Computed values

Within DFT (PBE), the europium cobalt oxide EuCoO$_{3}$ [No. 221] is found to have a magnetic moment of 0.90 μ_B/atom. Within DFT (r2SCAN), the potassium sodium iron oxide KNaFe$_{4}$O$_{7}$ [No. 186] is found to have a magnetic moment of 0.00 μ_B/atom. Within DFT (r2SCAN), ordered Hg$_{0.5}$Cd$_{0.5}$S [No. 115] is found to have a magnetic moment of 0.00 μ_B/atom. the thallium barium tin telluride Tl$_{2}$BaSnTe$_{4}$ [No. 121] was studied in r2SCAN+rVV10, where its theoretical band gap equals 0.62 eV. NaGeTaO5 [C2/c] was studied in DFT (r2SCAN), where its volumetric mass density equals 5.77 g cm⁻³, its energy relative to the most stable decomposition products equals -10 meV atom⁻¹ and its cohesive energy equals 5.89 eV atom⁻¹. Within r2SCAN+rVV10, the chromium titanium niobium oxide CrTiNb$_{2}$O$_{8}$ [No. 44] is found to have a maximum local moment m$_{max}$ of 2.44 μB, a μ$_{0M}$ of 0.00 T and an energy of the lowest non-ferromagnetic order relative to the ferromagnetic state of -8.6 meV per magnetic atom. Within r2SCAN+rVV10, silver selenide (Ag$_{2}$Se) [No. 62] is found to have a volumetric mass density of 8.18 g cm⁻³, an energy relative to the most stable decomposition products of 12 meV atom⁻¹ and a cohesive energy of 3.13 eV atom⁻¹. When Ag2Se (P212121) is measured, the density is 8 g/cm³ and the cohesive energy is 2.91 eV per atom (heats of formation). the calcium copper zinc antimonide Ca$_{2}$CuZn$_{2}$Sb$_{3}$ [No. 194] (no spin) was studied in hybrid DFT (HSE06), where its ΔH$_{f}$ equals -0.66 eV atom⁻¹. Lu4Ni3O9 [P-1] was studied in DFT (r2SCAN) (remark: the magnetic order is undecided), where its maximum local moment m$_{max}$ equals 1.61 μB, its μ$_{0M}$ equals 0.13 T and its energy of the lowest non-ferromagnetic order relative to the ferromagnetic state equals -60 meV per magnetic atom. Gd$_{2}$Pt$_{2}$Zn intermetallic [No. 65] was studied in DFT (r2SCAN), where its magnetic moment equals 0.00 μ_B/atom. Within r2SCAN+D4, bismuth tellurochloride (BiTeCl) [No. 186] is found to have a volumetric mass density of 6.15 g cm⁻³ and an energy relative to the most stable decomposition products of -32 meV atom⁻¹. TcN$_{4}$Cl$_{2}$ [No. 12] was studied in r2SCAN+rVV10, where its magnetic moment equals 0.00 μ_B/atom. the magnesium chromium oxide Mg$_{3}$Cr$_{2}$O$_{6}$ [No. 12] was studied in r2SCAN+U, where its volumetric mass density equals 4.23 g cm⁻³ and its energy relative to the most stable decomposition products equals 82 meV atom⁻¹. SrV$_{2}$(P$_{2}$)(PO$_{4}$)$_{2}$ [No. 12] was studied in r2SCAN+U, where its maximum local moment m$_{max}$ equals 1.75 μB, its μ$_{0M}$ equals 0.00 T and its energy of the lowest non-ferromagnetic order relative to the ferromagnetic state equals -117 meV per magnetic atom. Within DFT (r2SCAN), Fe13Pt3 [Pm-3m] is found to have a maximum local moment m$_{max}$ of 3.08 μB, a μ$_{0M}$ of 2.24 T, an abs((N_↑ − N_↓)/(N_↑ + N_↓)) at E$_{F}$ of 42 % and an energy of the lowest non-ferromagnetic order relative to the ferromagnetic state of 102 meV per magnetic atom. Within DFT (r2SCAN), the sodium manganese copper arsenide NaMn$_{2}$CuAs$_{2}$ [No. 129] is found to have a current spin polarization along the optimal direction of 0.0 %, a maximum altermagnetic splitting ΔE$_{max}$ of 0.00 eV, an average AM spin splitting of 0.000 eV and an E(lowest non-altermagnetic order) − E(lowest altermagnetic order) of -0.6 meV per magnetic atom. Within hybrid DFT (HSE06), the nickel cobalt oxide NiCoO$_{2}$ [No. 166] is found to have a maximum local moment m$_{max}$ of 2.60 μB, a μ$_{0M}$ of 0.31 T and an energy of the lowest non-ferromagnetic order relative to the ferromagnetic state of -83 meV per magnetic atom. Within hybrid DFT (HSE06), the lithium lanthanum sulfide LiLaS$_{2}$ [No. 119] is found to have a V/N of 22.0 Å³ per atom. the uranium copper phosphide UCu$_{2}$P$_{2}$ [No. 164] was studied in DFT (r2SCAN), where its volumetric mass density equals 8.40 g cm⁻³ and its density of states at the Fermi energy equals 0.30 per eV per atom. trigonal NaSc2Ti2O4 [P-3m1] was studied in DFT (r2SCAN) (remark: the magnetic order is undecided), where its magnetic moment equals 0.05 μ_B/atom. the nickel palladium oxide NiPdO$_{3}$ [No. 148] was studied in r2SCAN+rVV10, where its ΔH$_{f}$ equals -0.85 eV atom⁻¹. Within DFT (r2SCAN), the thallium copper nickel fluoride Tl$_{2}$CuNiF$_{6}$ [No. 123] is found to have a ΔH$_{f}$ of -2.00 eV atom⁻¹. Within DFT (r2SCAN), the calcium lutetium silicide Ca$_{3}$LuSi$_{6}$ [No. 38] is found to have a ΔH$_{f}$ of -0.50 eV atom⁻¹. the barium samarium indium selenide Ba$_{2}$SmInSe$_{5}$ [No. 36] was studied in G₀W₀@r2SCAN (remark: 4f levels left out), where its G0W0-corrected r2SCAN minimum direct band gap equals 2.43 eV and its offset of the smallest direct gap above the band gap in G0W0 starting from r2SCAN equals 0.00 eV.